## non-crystalline In–Ga–Zn oxide with [In]:[Ga]:[Zn] = 4:1:1, O atom (bonded to 1 In, 1 Ga and 1 Zn; 2.65 Å from the defect) at an O vacancy holding one H (charge +1; as H on metal; the missing O was bonded to 2 In, 1 Ga and 1 Zn; nearest metals Ga at 1.6 Å, Zn at 2.1 Å, In at 2.4 Å, In at 2.5 Å and Ga at 3.2 Å)
r²SCAN results
remark: such values missed their lab check; a learned potential made the glass
quadrupole coupling C_Q of ¹⁷O: 5.89 MHz
field-gradient asymmetry η: 0.44

## tetragonal P4mm PbTiO₃(001) ferroelectric capacitor with Ir(001) electrodes under short-circuit boundary conditions, 16 cation planes thick, ending in TiO2 below and PbO above, fcc Ir strained to fit the film, abrupt single-domain model, polarized away from the top interface, at the interface that the polarization points toward
r²SCAN+rVV10 results
remark: not checked against measurements
areal density of contacts from the film's O to the electrode's Ir: 13.3 per nm²
shortest length of contacts from the film's O to the electrode's Ir: 2.13 Å
mean length of contacts from the film's O to the electrode's Ir: 2.14 Å
areal density of contacts from the film's Ti to the electrode's Ir: 26.6 per nm²
shortest length of contacts from the film's Ti to the electrode's Ir: 2.73 Å
mean length of contacts from the film's Ti to the electrode's Ir: 2.73 Å